First-principles data

TlInS2-III (space group P63/mmc), (11-20) surface, 3.8 Å film by LDA → electron affinity χ 3.96 eV
PbSnSe2, ultrathin sheet by PBEsol (remark: doubtful) → electron affinity χ 3.10 eV